Simulation summary

zinc blende GaP (F-43m), carbon substituting for gallium, charge -1, C relaxed off the site, no free-carrier scattering, 1e20 defects/cm³, 300 K, relaxation-time approximation; r²SCAN + T-matrix and Boltzmann transport (remark: this method missed its lab check on dopants that give free carriers; the defect's scattering is probably a little low); phonon frequency f_50 at 50% of the accumulated κph: 1.5 THz; mean free path below which phonons carry 50% of the heat: 540 nm
surface reaction Ta(CH3)2(NH3)Cl2(a) → Ta(CH3)2(NH2)Cl2(a) + H(a) on the N termination of ε-TaN(10-11); harmonic transition-state theory on rev-vdW-DF2 (remark: this method missed its lab check on barriers; further bonds break past the saddle); log10 of the forward rate constant in s⁻¹ at 200 °C: 4.3; log10 of the forward rate constant in s⁻¹ at 300 °C: 5.8; log10 of the forward rate constant in s⁻¹ at 400 °C: 6.8; log10 of the reverse reaction rate per site in s⁻¹ at unit coverages and 300 °C: -3.8
amorphous InGaZnO4 generated with a cooling rate of 270 K/ps, O atom (bonded to 1 In and 3 Zn; 2.56 Å from the defect) at an O vacancy (charge +2; the missing O was bonded to 1 In, 2 Ga and 1 Zn; nearest metals Ga at 2.1 Å, In at 2.2 Å, Ga at 2.3 Å, Zn at 2.4 Å and Ga at 3.6 Å); HSE06 on r²SCAN geometries (remark: such values missed their lab check; a learned potential made the glass); ¹⁷O QCC (C_Q): 2.19 MHz
H interstitial in amorphous In-Zn-O (In:Zn = 5:1), 174-atom sample no. 4; hybrid DFT (HSE06) (remark: a learned potential made the glass; not checked against measurements; the RPA puts such levels lower in energy); +1/-1 charge-state transition level measured downward from the CBM (each charge at its preferred site, non-hydride configurations excluded at -1): -1.42 eV
Mo(110) slab with a p(2×1) array of O adatoms in threefold-coordinated hollows (½ monolayer), C atom (in C5H7O2; bonded to H and 2 C) of reacted acetylacetone (enol) (split into C5H7O2 (on Mo) and H (on Mo)), coverage 0.89 per nm²; r²SCAN ΔSCF on r²SCAN+rVV10 geometries (remark: not checked against measurements; other products may be lower); core-level C 1s binding-energy shift (relative to C bonded to H and 2 C in gaseous Hacac, after adding the adsorbate-free surface's work function): -0.79 eV; initial-state part of the C 1s shift (relative to C bonded to H and 2 C in gaseous Hacac, after adding the adsorbate-free surface's work function): 1.87 eV; final-state (screening) part of the C 1s shift (relative to C bonded to H and 2 C in gaseous Hacac, after adding the adsorbate-free surface's work function): -2.66 eV
bare Ru(0001), surface Ru atom (bonded to 9 Ru, and to 2 C and Ru of the adsorbate; 0.1 Å above the adsorbate-free surface's top heavy atom) beside intact adsorbed (2,4-dimethylpentadienyl)(ethylcyclopentadienyl)ruthenium, coverage 0.99 per nm²; r²SCAN+rVV10 (remark: partly dissociated, with a bond stretched by over 18%); length of the shortest ruthenium–ruthenium bond: 2.63 Å; longest Ru–Ru bond: 2.85 Å; min. Ru-C bond length (C in adsorbate): 2.17 Å; d_max(Ru–C_ads): 2.29 Å; Ru–Ru(adsorbate) bond length: 2.58 Å
excess Ga atom in non-crystalline Ta36Si14N50, relaxed from the largest voids, mean over sites; DFT (r2SCAN) (remark: not checked against measurements; a learned potential made the glass; the glass settled further at some sites); incorporation energy with respect to bulk Ga: 0.93 eV
Al2SiO5 glass, one triplet O2 molecule, at one cell's bottleneck, in a ring of 4 Al, 2 Si and 6 O atoms, centred 1.77 Å from the nearest atom of the undisturbed glass, closest contact O to O 2.41 Å, at the transition state; r²SCAN+rVV10 (remark: a learned potential made the glass; the search can miss sites where the gas takes an electron or reacts); Bader charge q_mol of the molecule: -0.09 e; ratio of the molecule's spin magnetic moment to its gas-phase value: 0.96; molecular bond length d: 1.229 Å; maximum atomic displacement of the glass: 0.71 Å; glass strain energy: 0.86 eV
gas-phase ion-pair dissociation e⁻ + TeCl4 → TeCl3⁺ + Cl⁻ + e⁻; r²SCAN-D4//ωB97X-D3(BJ) (remark: not checked against measurements); thermochemical reaction threshold ΔE(0 K): 6.83 eV
gas-phase dissociation SiMe2(NC4H8) → SiMe2 + NC4H8, ligand: pyrrolidino; PBE0-D3(BJ)//ωB97X-D3(BJ) (remark: not checked against measurements); BDE(0 K): 2.93 eV
N dangling bond (backed by three Ga) with added H near the interface of Al2SiO5 on GaN(0001), 1.3 Å into the GaN from interface 2, the N face, (000-1), of GaN against Al2SiO5; HISS (remark: one site in one model; a lower structure may be missing; not checked against measurements); binding energy Eb referenced to an isolated H atom, positive for a bound state, with the defect charge unchanged at 0: 4.88 eV; energy cost of removing the bound H as a free atom with the Fermi energy at the valence band edge Ev of GaN: 4.88 eV; energy cost of removing the bound H as a free atom with EF at mid-gap of GaN: 4.63 eV; binding energy relative to an isolated H atom with the Fermi level at the conduction band minimum of GaN (positive = bound): 2.61 eV
amorphous In-Ga-Zn oxide (In:Ga:Zn = 5:1:3), O atom (bonded to 2 In and 2 Zn; 2.60 Å from the defect) at interstitial H (charge -1; as a hydroxyl; nearest metals Zn at 2.3 Å, Zn at 2.6 Å, Zn at 2.6 Å, In at 2.7 Å and Ga at 3.0 Å); LAK on r²SCAN geometries (remark: such values missed their lab check; a learned potential made the glass; it may ionize in a larger cell; metals trap two of the electrons, and in HSE06 such forms are almost never as stable as charge +1); ¹⁷O QCC (C_Q): 1.44 MHz